Relaxed structures from a DFT study of these cases:
- WOCl4 adsorbed on a full inhibitor layer of aniline (bound by aniline + OH* → C6H6N* + H2O; 4.5 per nm²) on amorphous Al2O3 with 7.2 OH per nm²
- the reaction [C6H6N]* + WOCl4 → Cl* + [C6H6N]WOCl3 at a full inhibitor layer of aniline (bound by aniline + OH* → C6H6N* + H2O; 4.5 per nm²) on amorphous Al2O3 with 7.2 OH per nm²
- the reaction O-H* + WOCl4 → O-WOCl3* + HCl at a full inhibitor layer of aniline (bound by aniline + OH* → C6H6N* + H2O; 4.5 per nm²) on amorphous Al2O3 with 7.2 OH per nm²
- the reaction WOCl4 → WOCl3* + Cl* at a full inhibitor layer of aniline (bound by aniline + OH* → C6H6N* + H2O; 4.5 per nm²) on amorphous Al2O3 with 7.2 OH per nm²
- WOCl4 adsorbed on a full inhibitor layer of aniline (bound by aniline + OH* → C6H6N* + H2O; 4.5 per nm²), less one molecule per cell, on amorphous Al2O3 with 7.2 OH per nm²
- the reaction [C6H6N]* + WOCl4 → Cl* + [C6H6N]WOCl3 at a full inhibitor layer of aniline (bound by aniline + OH* → C6H6N* + H2O; 4.5 per nm²), less one molecule per cell, on amorphous Al2O3 with 7.2 OH per nm²
- the reaction O-H* + WOCl4 → O-WOCl3* + HCl at a full inhibitor layer of aniline (bound by aniline + OH* → C6H6N* + H2O; 4.5 per nm²), less one molecule per cell, on amorphous Al2O3 with 7.2 OH per nm²
- the reaction WOCl4 → WOCl3* + Cl* at a full inhibitor layer of aniline (bound by aniline + OH* → C6H6N* + H2O; 4.5 per nm²), less one molecule per cell, on amorphous Al2O3 with 7.2 OH per nm²

They can include metastable forms and reference structures, such as a clean host or a free molecule. Learned potentials proposed many of the starting structures, and made any amorphous part.

A slab (Al36C24Cl4H34N4O58W), relaxed in r2SCAN+rVV10 with the first 52 atoms held:
161
Lattice="10.3634 0 0 -0.0736 10.699 0 0 0 32.5" pbc="T T F"
H 0.559 4.656 6
H 9.607 0.713 6.199
H 5.632 10.403 6.731
O 0.467 5.129 6.829
O 9.748 10.666 6.761
H 9.216 6.821 7.071
O 5.081 10.394 7.52
H 5.85 3.325 7.611
H 1.074 0.032 7.696
O 8.667 6.339 7.703
O 9.895 2.857 7.856
O 7.309 9.059 7.923
O 7.394 1.112 8.008
O 5.21 2.731 8.013
O 2.407 3.369 8.13
Al 9.449 4.684 8.081
Al 1.776 5.05 8.104
O 2.843 6.349 8.106
Al 8.641 10.293 8.097
O 1.708 0.529 8.281
Al 1.059 2.227 8.485
Al 5.694 1.061 8.626
O 7.882 4.029 8.639
O 9.609 8.793 8.656
Al 8.473 2.212 8.85
Al 5.698 9.097 8.78
Al 8.071 7.672 8.858
O 3.776 9.044 9.201
Al 3.864 3.176 9.336
O 0.419 4.942 9.326
O 9.387 0.712 9.424
Al 3.141 7.388 9.432
O 4.031 1.361 9.509
O 6.329 7.542 9.528
Al 2.936 10.63 9.5
O 5.972 10.427 9.972
Al 6.879 4.149 10.114
O 0.801 2.328 10.245
O 5.134 4.168 10.174
Al 10.305 8.272 10.16
O 1.593 7.613 10.329
O 9.011 7.104 10.36
O 7.605 2.534 10.503
O 2.728 4.054 10.619
Al 0.226 0.58 10.739
O 4.096 6.629 10.674
Al 0.954 4.024 10.781
O 1.936 10.629 10.955
O 7.274 5.504 11.122
Al 5.875 6.843 11.183
O 9.971 9.604 11.252
Al 4.009 4.947 11.604
Al 5.871 10.112 11.641
Al 8.892 5.922 11.712
O 10.061 4.537 11.95
Al 8.008 1.809 12.091
Al 2.002 7.28 12.074
O 9.727 1.301 12.219
O 6.357 8.455 12.215
O 4.382 10.554 12.517
O 6.863 0.551 12.586
O 2.493 5.659 12.566
O 5.243 5.964 12.618
O 0.286 7.429 12.637
Al 2.546 10.403 12.682
O 4.496 3.585 12.791
Al 10.109 9.137 12.893
O 2.743 8.547 13.059
O 7.622 3.108 13.185
O 2.321 1.426 13.339
O 8.614 5.904 13.515
O 0.89 10.238 13.536
Al 0.364 1.215 13.744
Al 3.527 2.547 13.812
Al 6.021 3.385 13.769
Al 9.674 4.328 13.837
Al 7.092 8.524 13.899
O 8.831 8.607 13.919
Al 5.41 0.236 14.029
Al 2.262 5.411 14.298
Al 5.172 6.17 14.32
O 0.224 2.876 14.382
Al 9.953 7.016 14.379
O 5.1 1.918 14.501
O 0.56 5.497 14.515
O 2.606 3.732 14.793
O 6.502 7.174 14.84
O 6.675 10.024 14.826
H 1.651 3.362 14.852
O 6.04 4.73 14.927
O 3.516 6.583 14.859
Al 2.853 8.331 14.933
O 3.984 9.894 14.938
O 9.438 0.84 15.022
O 1.004 8.001 15.124
Al 7.659 5.633 15.249
O 8.658 4.143 15.38
Al 9.312 2.533 15.838
Al 8.048 10.681 15.81
O 8.925 6.803 15.862
H 4.084 9.948 15.905
H 6.783 2.05 16.06
H 0.922 7.978 16.088
H 2.016 1.48 16.163
H 8.671 7.639 16.316
N 7.56 1.656 16.588
N 2.84 8.573 16.85
N 8.588 9.382 17.019
H 4.132 6.223 17.059
H 5.952 9.187 17.125
H 2.395 9.449 17.126
C 2.032 1.441 17.249
H 3.996 0.575 17.329
H 9.576 9.428 17.255
N 10.285 2.658 17.385
H 5.399 2.903 17.566
C 3.136 0.909 17.904
C 7.217 1.828 17.97
C 0.972 2.017 17.983
Cl 7.11 5.696 17.954
C 3.651 6.56 17.965
C 2.927 7.762 17.96
H 9.735 3.122 18.101
C 6.433 9.136 18.097
C 7.828 9.139 18.172
C 6.052 2.498 18.335
Cl 10.277 6.366 18.394
H 8.966 0.823 18.703
C 8.046 1.324 18.971
H 4.416 4.936 19.097
C 3.824 5.84 19.131
C 2.328 8.16 19.186
H 1.754 9.083 19.209
H 4.59 9.079 19.167
C 5.666 9.068 19.249
C 3.2 0.842 19.29
C 1.056 1.941 19.393
C 8.423 8.94 19.43
H 9.506 8.951 19.515
C 5.718 2.641 19.676
H 4.074 0.439 19.781
W 8.614 5.691 19.798
H 4.795 3.138 19.946
O 9.009 4.068 19.888
C 2.138 1.359 20.025
H 0.252 2.368 19.978
C 7.702 1.464 20.305
C 3.292 6.28 20.345
C 2.541 7.445 20.358
C 6.258 8.974 20.499
C 7.639 8.887 20.58
C 6.537 2.123 20.669
H 8.361 1.059 21.064
H 2.163 1.324 21.109
Cl 6.716 5.748 21.075
H 3.456 5.716 21.253
H 2.105 7.806 21.281
H 5.648 8.927 21.393
H 8.124 8.787 21.543
Cl 9.796 6.524 21.584
H 6.27 2.237 21.712

A slab (Al36C24Cl4H34N4O58W), relaxed in r2SCAN+rVV10 with the first 52 atoms held:
161
Lattice="10.3634 0 0 -0.0736 10.699 0 0 0 32.5" pbc="T T F"
H 0.559 4.656 6
H 9.607 0.713 6.199
H 5.632 10.403 6.731
O 0.467 5.129 6.829
O 9.748 10.666 6.761
H 9.216 6.821 7.071
O 5.081 10.394 7.52
H 5.85 3.325 7.611
H 1.074 0.032 7.696
O 8.667 6.339 7.703
O 9.895 2.857 7.856
O 7.309 9.059 7.923
O 7.394 1.112 8.008
O 5.21 2.731 8.013
O 2.407 3.369 8.13
Al 9.449 4.684 8.081
Al 1.776 5.05 8.104
O 2.843 6.349 8.106
Al 8.641 10.293 8.097
O 1.708 0.529 8.281
Al 1.059 2.227 8.485
Al 5.694 1.061 8.626
O 7.882 4.029 8.639
O 9.609 8.793 8.656
Al 8.473 2.212 8.85
Al 5.698 9.097 8.78
Al 8.071 7.672 8.858
O 3.776 9.044 9.201
Al 3.864 3.176 9.336
O 0.419 4.942 9.326
O 9.387 0.712 9.424
Al 3.141 7.388 9.432
O 4.031 1.361 9.509
O 6.329 7.542 9.528
Al 2.936 10.63 9.5
O 5.972 10.427 9.972
Al 6.879 4.149 10.114
O 0.801 2.328 10.245
O 5.134 4.168 10.174
Al 10.305 8.272 10.16
O 1.593 7.613 10.329
O 9.011 7.104 10.36
O 7.605 2.534 10.503
O 2.728 4.054 10.619
Al 0.226 0.58 10.739
O 4.096 6.629 10.674
Al 0.954 4.024 10.781
O 1.936 10.629 10.955
O 7.274 5.504 11.122
Al 5.875 6.843 11.183
O 9.971 9.604 11.252
Al 4.009 4.947 11.604
Al 5.863 10.11 11.64
Al 8.896 5.924 11.709
O 10.064 4.54 11.955
Al 8.003 1.804 12.089
Al 1.999 7.281 12.085
O 9.724 1.305 12.219
O 6.361 8.454 12.212
O 4.373 10.552 12.515
O 6.862 0.542 12.583
O 2.483 5.652 12.563
O 5.252 5.951 12.609
O 0.288 7.427 12.658
Al 2.535 10.396 12.682
O 4.476 3.585 12.784
Al 10.103 9.128 12.897
O 2.738 8.551 13.074
O 7.597 3.106 13.169
O 2.311 1.418 13.342
O 8.627 5.918 13.512
O 0.878 10.234 13.536
Al 0.356 1.211 13.749
Al 6.002 3.387 13.747
Al 3.515 2.54 13.806
Al 9.71 4.337 13.837
Al 7.098 8.534 13.895
O 8.84 8.593 13.948
Al 5.406 0.23 14.027
Al 2.268 5.41 14.305
Al 5.169 6.174 14.308
O 0.224 2.875 14.391
Al 9.964 7.032 14.442
O 5.093 1.918 14.481
O 0.565 5.506 14.53
O 2.613 3.728 14.801
O 3.526 6.575 14.816
O 6.514 7.166 14.811
O 6.677 10.021 14.82
H 1.663 3.36 14.88
O 6.043 4.733 14.909
O 9.423 0.844 15.015
Al 2.878 8.326 14.957
O 4.034 9.879 14.956
Al 7.668 5.636 15.127
O 1.013 8.006 15.186
O 8.65 4.153 15.348
H 6.786 2.029 15.808
Al 9.274 2.538 15.818
Al 8.036 10.687 15.811
O 8.89 6.748 15.934
H 4.276 9.831 15.896
H 1.899 1.517 16.177
H 0.917 7.963 16.152
H 8.641 7.597 16.367
N 7.49 1.698 16.464
N 3.07 8.422 16.846
H 5.306 3.141 16.984
H 3.658 5.795 17.047
N 8.579 9.419 17.029
H 5.996 8.757 17.105
H 2.805 9.338 17.202
H 3.851 0.536 17.302
C 1.894 1.401 17.257
H 9.559 9.524 17.282
N 10.161 2.625 17.419
C 2.822 6.115 17.654
C 2.474 7.479 17.689
C 6.964 2.002 17.754
C 2.984 0.823 17.89
C 5.797 2.763 17.875
C 0.822 1.931 18.006
H 9.62 3.113 18.126
C 6.449 8.881 18.084
C 7.817 9.162 18.188
H 2.401 4.134 18.344
C 2.136 5.184 18.421
C 1.458 7.861 18.59
H 1.22 8.92 18.677
H 8.513 0.972 18.819
C 7.598 1.54 18.905
C 5.252 3.009 19.123
H 4.618 8.509 19.119
H 4.34 3.585 19.206
C 5.673 8.733 19.227
C 3.03 0.671 19.272
C 1.123 5.575 19.289
C 0.88 1.763 19.407
Cl 7.743 5.467 19.376
C 0.805 6.925 19.382
C 8.393 9.217 19.462
H 9.452 9.436 19.555
H 3.894 0.225 19.746
H 0.609 4.845 19.901
C 1.955 1.142 20.021
H 0.061 2.147 20.006
H 0.032 7.25 20.069
C 7.035 1.771 20.152
C 5.859 2.505 20.271
C 6.242 8.851 20.489
C 7.611 9.073 20.597
H 7.513 1.361 21.033
H 1.961 1.037 21.1
H 5.383 2.627 21.235
Cl 5.051 5.683 21.155
H 5.634 8.742 21.378
W 7.236 5.154 21.591
H 8.073 9.142 21.574
Cl 9.151 3.868 21.742
O 7.784 6.568 22.297
Cl 6.484 3.965 23.414

A slab (Al36C24Cl4H34N4O58W), relaxed in r2SCAN+rVV10 with the first 52 atoms held:
161
Lattice="10.3634 0 0 -0.0736 10.699 0 0 0 32.5" pbc="T T F"
H 0.559 4.656 6
H 9.607 0.713 6.199
H 5.632 10.403 6.731
O 0.467 5.129 6.829
O 9.748 10.666 6.761
H 9.216 6.821 7.071
O 5.081 10.394 7.52
H 5.85 3.325 7.611
H 1.074 0.032 7.696
O 8.667 6.339 7.703
O 9.895 2.857 7.856
O 7.309 9.059 7.923
O 7.394 1.112 8.008
O 5.21 2.731 8.013
O 2.407 3.369 8.13
Al 9.449 4.684 8.081
Al 1.776 5.05 8.104
O 2.843 6.349 8.106
Al 8.641 10.293 8.097
O 1.708 0.529 8.281
Al 1.059 2.227 8.485
Al 5.694 1.061 8.626
O 7.882 4.029 8.639
O 9.609 8.793 8.656
Al 8.473 2.212 8.85
Al 5.698 9.097 8.78
Al 8.071 7.672 8.858
O 3.776 9.044 9.201
Al 3.864 3.176 9.336
O 0.419 4.942 9.326
O 9.387 0.712 9.424
Al 3.141 7.388 9.432
O 4.031 1.361 9.509
O 6.329 7.542 9.528
Al 2.936 10.63 9.5
O 5.972 10.427 9.972
Al 6.879 4.149 10.114
O 0.801 2.328 10.245
O 5.134 4.168 10.174
Al 10.305 8.272 10.16
O 1.593 7.613 10.329
O 9.011 7.104 10.36
O 7.605 2.534 10.503
O 2.728 4.054 10.619
Al 0.226 0.58 10.739
O 4.096 6.629 10.674
Al 0.954 4.024 10.781
O 1.936 10.629 10.955
O 7.274 5.504 11.122
Al 5.875 6.843 11.183
O 9.971 9.604 11.252
Al 4.009 4.947 11.604
Al 5.871 10.113 11.64
Al 8.891 5.921 11.714
O 10.06 4.536 11.951
Al 8.011 1.809 12.089
Al 2.007 7.282 12.075
O 9.728 1.299 12.224
O 6.361 8.455 12.212
O 4.382 10.558 12.514
O 6.863 0.553 12.582
O 2.489 5.658 12.562
O 5.244 5.961 12.615
O 0.292 7.43 12.645
Al 2.546 10.401 12.681
O 4.495 3.582 12.787
Al 10.11 9.135 12.894
O 2.748 8.548 13.066
O 7.629 3.107 13.187
O 2.32 1.424 13.347
O 8.616 5.908 13.517
O 0.891 10.235 13.537
Al 0.367 1.213 13.749
Al 3.53 2.544 13.812
Al 6.023 3.386 13.762
Al 9.666 4.33 13.839
Al 7.097 8.521 13.893
O 8.838 8.608 13.93
Al 5.416 0.238 14.024
Al 2.26 5.408 14.295
Al 5.174 6.17 14.316
O 0.213 2.874 14.391
Al 9.959 7.015 14.389
O 5.106 1.92 14.499
O 0.559 5.49 14.519
O 2.605 3.728 14.793
O 3.52 6.572 14.848
O 6.503 7.174 14.834
O 6.686 10.024 14.813
H 1.651 3.36 14.852
O 6.036 4.727 14.918
Al 2.87 8.327 14.942
O 4.013 9.898 14.939
O 9.453 0.829 15.041
O 1.018 7.991 15.146
Al 7.648 5.636 15.264
O 8.648 4.145 15.385
Al 9.296 2.531 15.832
Al 8.055 10.665 15.807
O 8.926 6.799 15.873
H 4.177 9.893 15.897
H 6.777 2.029 16.04
H 0.929 7.98 16.109
H 1.951 1.489 16.226
H 8.663 7.639 16.317
N 7.553 1.641 16.575
N 2.955 8.555 16.841
H 3.699 5.962 17.043
H 5.908 9.248 17.017
N 8.546 9.358 17.035
H 2.615 9.474 17.121
C 1.976 1.495 17.312
H 9.522 9.387 17.318
H 3.924 0.604 17.417
N 10.224 2.694 17.409
H 5.43 2.959 17.524
Cl 6.874 5.738 17.827
C 3.208 6.361 17.917
C 2.774 7.701 17.922
C 3.074 0.976 17.981
C 7.194 1.807 17.952
C 0.918 2.098 18.029
C 6.339 9.169 18.01
H 9.651 3.164 18.103
C 7.728 9.117 18.147
C 6.047 2.517 18.302
Cl 10.017 6.238 18.477
H 8.9 0.747 18.708
C 7.983 1.261 18.963
H 3.345 4.509 18.966
C 3.03 5.545 19.027
H 4.444 9.181 18.985
C 2.181 8.176 19.109
C 5.514 9.122 19.121
H 1.851 9.212 19.152
C 3.138 0.962 19.371
C 1.008 2.089 19.441
C 8.254 8.87 19.428
C 5.692 2.66 19.636
H 9.332 8.834 19.563
W 8.265 5.638 19.764
H 4.003 0.555 19.875
H 4.804 3.222 19.894
O 8.602 4.004 19.853
H 0.203 2.542 20.008
C 2.086 1.522 20.091
C 2.455 6.031 20.192
C 2.046 7.364 20.225
C 7.604 1.38 20.29
C 6.042 8.988 20.396
C 7.413 8.837 20.538
C 6.459 2.081 20.638
Cl 6.286 5.753 20.909
H 8.227 0.936 21.058
H 2.323 5.391 21.056
H 1.609 7.774 21.128
H 2.117 1.528 21.176
H 5.39 8.958 21.26
H 7.845 8.705 21.522
Cl 9.39 6.355 21.629
H 6.174 2.191 21.677

A slab (Al36C24Cl4H34N4O58W), relaxed in r2SCAN+rVV10 with the first 52 atoms held:
161
Lattice="10.3634 0 0 -0.0736 10.699 0 0 0 32.5" pbc="T T F"
H 0.559 4.656 6
H 9.607 0.713 6.199
H 5.632 10.403 6.731
O 0.467 5.129 6.829
O 9.748 10.666 6.761
H 9.216 6.821 7.071
O 5.081 10.394 7.52
H 5.85 3.325 7.611
H 1.074 0.032 7.696
O 8.667 6.339 7.703
O 9.895 2.857 7.856
O 7.309 9.059 7.923
O 7.394 1.112 8.008
O 5.21 2.731 8.013
O 2.407 3.369 8.13
Al 9.449 4.684 8.081
Al 1.776 5.05 8.104
O 2.843 6.349 8.106
Al 8.641 10.293 8.097
O 1.708 0.529 8.281
Al 1.059 2.227 8.485
Al 5.694 1.061 8.626
O 7.882 4.029 8.639
O 9.609 8.793 8.656
Al 8.473 2.212 8.85
Al 5.698 9.097 8.78
Al 8.071 7.672 8.858
O 3.776 9.044 9.201
Al 3.864 3.176 9.336
O 0.419 4.942 9.326
O 9.387 0.712 9.424
Al 3.141 7.388 9.432
O 4.031 1.361 9.509
O 6.329 7.542 9.528
Al 2.936 10.63 9.5
O 5.972 10.427 9.972
Al 6.879 4.149 10.114
O 0.801 2.328 10.245
O 5.134 4.168 10.174
Al 10.305 8.272 10.16
O 1.593 7.613 10.329
O 9.011 7.104 10.36
O 7.605 2.534 10.503
O 2.728 4.054 10.619
Al 0.226 0.58 10.739
O 4.096 6.629 10.674
Al 0.954 4.024 10.781
O 1.936 10.629 10.955
O 7.274 5.504 11.122
Al 5.875 6.843 11.183
O 9.971 9.604 11.252
Al 4.009 4.947 11.604
Al 5.872 10.111 11.641
Al 8.89 5.921 11.713
O 10.059 4.536 11.947
Al 8.009 1.811 12.091
Al 2.005 7.28 12.072
O 9.726 1.299 12.221
O 6.357 8.455 12.218
O 4.383 10.553 12.519
O 6.86 0.554 12.586
O 2.494 5.66 12.565
O 5.243 5.964 12.619
O 0.289 7.433 12.635
Al 2.547 10.404 12.679
O 4.5 3.585 12.792
Al 10.11 9.139 12.893
O 2.746 8.548 13.061
O 7.629 3.108 13.191
O 2.323 1.426 13.342
O 8.614 5.907 13.513
O 0.893 10.238 13.536
Al 0.366 1.216 13.743
Al 3.531 2.547 13.813
Al 6.026 3.39 13.773
Al 9.659 4.332 13.837
Al 7.093 8.517 13.903
O 8.831 8.613 13.917
Al 5.42 0.239 14.024
Al 2.259 5.41 14.296
Al 5.177 6.169 14.322
O 0.218 2.877 14.38
Al 9.948 7.012 14.367
O 5.104 1.918 14.504
O 0.558 5.494 14.512
H 1.648 3.362 14.846
O 2.604 3.731 14.792
O 6.68 10.025 14.825
O 6.035 4.728 14.934
O 3.516 6.581 14.861
O 6.496 7.177 14.853
Al 2.853 8.328 14.927
O 3.993 9.885 14.946
O 9.449 0.834 15.03
O 1.008 7.995 15.125
Al 7.649 5.632 15.321
O 8.658 4.142 15.39
Al 9.317 2.532 15.833
Al 8.055 10.675 15.81
O 8.933 6.816 15.851
H 4.106 9.955 15.908
H 6.793 2.049 16.074
H 0.907 7.939 16.086
H 2.019 1.453 16.183
H 8.686 7.647 16.317
N 7.573 1.651 16.595
N 2.825 8.571 16.859
N 8.582 9.376 17.026
H 4.086 6.211 17.063
H 5.945 9.21 17.111
H 2.375 9.448 17.122
C 2.039 1.443 17.27
H 9.568 9.412 17.271
H 3.994 0.559 17.371
N 10.297 2.668 17.383
H 5.42 2.896 17.589
Cl 7.079 5.682 17.849
C 3.138 0.919 17.936
C 7.241 1.822 17.98
C 0.984 2.045 17.992
C 3.619 6.558 17.972
C 2.914 7.776 17.97
H 9.747 3.148 18.09
C 6.416 9.16 18.088
C 7.811 9.142 18.173
C 6.079 2.493 18.354
Cl 10.278 6.406 18.358
H 8.992 0.813 18.7
C 8.076 1.317 18.974
H 4.358 4.926 19.105
C 3.781 5.84 19.137
H 4.567 9.154 19.147
C 2.328 8.192 19.199
H 1.763 9.12 19.219
C 5.642 9.12 19.235
C 3.203 0.887 19.325
C 1.07 2.007 19.405
C 8.393 8.937 19.436
H 9.475 8.927 19.529
C 5.76 2.644 19.697
W 8.592 5.704 19.743
H 4.075 0.491 19.824
O 8.981 4.08 19.834
C 2.147 1.432 20.05
H 0.268 2.453 19.979
H 4.845 3.15 19.975
C 7.745 1.462 20.312
C 3.257 6.293 20.351
C 2.528 7.473 20.369
C 6.223 9.026 20.491
C 7.601 8.909 20.581
C 6.588 2.129 20.684
Cl 6.663 5.787 20.978
H 8.409 1.056 21.066
H 2.174 1.425 21.134
H 3.412 5.726 21.259
H 2.095 7.835 21.293
H 5.606 9 21.381
H 8.077 8.8 21.547
Cl 9.752 6.519 21.557
H 6.335 2.252 21.73

A slab (Al36C24H34N4O57), relaxed in r2SCAN+rVV10 with the first 52 atoms held:
155
Lattice="10.3634 0 0 -0.0736 10.699 0 0 0 30" pbc="T T F"
H 0.559 4.656 6
H 9.607 0.713 6.199
H 5.632 10.403 6.731
O 0.467 5.129 6.829
O 9.748 10.666 6.761
H 9.216 6.821 7.071
O 5.081 10.394 7.52
H 5.85 3.325 7.611
H 1.074 0.032 7.696
O 8.667 6.339 7.703
O 9.895 2.857 7.856
O 7.309 9.059 7.923
O 7.394 1.112 8.008
O 5.21 2.731 8.013
O 2.407 3.369 8.13
Al 9.449 4.684 8.081
Al 1.776 5.05 8.104
O 2.843 6.349 8.106
Al 8.641 10.293 8.097
O 1.708 0.529 8.281
Al 1.059 2.227 8.485
Al 5.694 1.061 8.626
O 7.882 4.029 8.639
O 9.609 8.793 8.656
Al 8.473 2.212 8.85
Al 5.698 9.097 8.78
Al 8.071 7.672 8.858
O 3.776 9.044 9.201
Al 3.864 3.176 9.336
O 0.419 4.942 9.326
O 9.387 0.712 9.424
Al 3.141 7.388 9.432
O 4.031 1.361 9.509
O 6.329 7.542 9.528
Al 2.936 10.63 9.5
O 5.972 10.427 9.972
Al 6.879 4.149 10.114
O 0.801 2.328 10.245
O 5.134 4.168 10.174
Al 10.305 8.272 10.16
O 1.593 7.613 10.329
O 9.011 7.104 10.36
O 7.605 2.534 10.503
O 2.728 4.054 10.619
Al 0.226 0.58 10.739
O 4.096 6.629 10.674
Al 0.954 4.024 10.781
O 1.936 10.629 10.955
O 7.274 5.504 11.122
Al 5.875 6.843 11.183
O 9.971 9.604 11.252
Al 4.009 4.947 11.604
Al 5.861 10.109 11.638
Al 8.901 5.921 11.707
O 10.065 4.531 11.954
Al 8.002 1.803 12.088
Al 1.996 7.282 12.078
O 9.723 1.303 12.223
O 6.358 8.457 12.219
O 4.373 10.559 12.509
O 6.86 0.542 12.582
O 2.49 5.662 12.567
O 5.244 5.958 12.617
O 0.28 7.411 12.641
Al 2.537 10.401 12.678
O 4.48 3.58 12.78
Al 10.104 9.117 12.896
O 2.728 8.553 13.067
O 7.603 3.108 13.168
O 2.315 1.415 13.349
O 8.622 5.895 13.508
O 0.876 10.229 13.538
Al 6.003 3.382 13.745
Al 0.343 1.198 13.758
Al 3.52 2.539 13.808
Al 9.701 4.311 13.836
Al 7.094 8.541 13.907
O 8.837 8.569 13.939
Al 5.417 0.231 14.021
Al 2.263 5.421 14.301
Al 5.161 6.185 14.317
O 0.225 2.859 14.405
Al 9.95 7.008 14.421
O 5.1 1.918 14.487
O 0.559 5.487 14.521
O 2.62 3.742 14.791
O 6.519 7.162 14.815
O 6.689 10.036 14.829
H 1.679 3.366 14.883
O 6.036 4.731 14.905
O 3.515 6.59 14.854
Al 2.851 8.348 14.949
O 4.068 9.851 14.931
O 9.409 0.828 15.027
Al 7.663 5.616 15.114
O 0.99 7.985 15.146
O 8.648 4.132 15.357
Al 9.294 2.522 15.839
Al 8.095 0.003 15.858
H 6.787 2.079 15.92
O 8.891 6.722 15.921
H 4.293 9.786 15.877
H 1.904 1.507 16.021
H 0.884 8.052 16.105
H 8.596 7.563 16.325
N 7.507 1.707 16.537
N 2.91 8.623 16.823
H 4.089 0.912 16.947
C 2.052 1.545 17.095
H 5.774 3.625 17.146
H 3.239 5.971 17.068
N 8.486 9.418 17.073
H 2.73 9.59 17.088
H 9.462 9.351 17.347
N 10.205 2.526 17.43
C 3.282 1.175 17.626
H 5.918 10.005 17.566
C 2.631 6.416 17.844
C 2.419 7.808 17.837
C 1.016 2.023 17.925
C 7.127 2.112 17.854
C 6.223 3.164 18.021
C 7.654 8.813 18.034
H 9.645 2.892 18.19
C 6.311 9.186 18.165
H 2.298 4.545 18.822
H 9.176 7.481 18.767
H 8.383 0.691 18.866
C 2.121 5.616 18.855
C 8.14 7.791 18.86
C 1.695 8.356 18.916
C 3.515 1.179 18.995
C 7.686 1.512 18.984
H 1.542 9.433 18.953
C 5.485 8.56 19.087
H 4.452 8.876 19.176
C 1.262 1.993 19.316
C 5.892 3.617 19.291
H 4.482 0.9 19.393
H 5.187 4.434 19.396
C 2.476 1.575 19.833
C 7.308 7.168 19.779
C 1.406 6.172 19.912
C 1.211 7.549 19.936
C 5.974 7.544 19.899
H 0.475 2.332 19.984
C 7.349 1.971 20.251
C 6.457 3.025 20.414
H 7.709 6.373 20.398
H 5.322 7.057 20.613
H 1.014 5.544 20.702
H 0.661 8.004 20.753
H 2.623 1.579 20.908
H 7.787 1.49 21.119
H 6.199 3.375 21.405
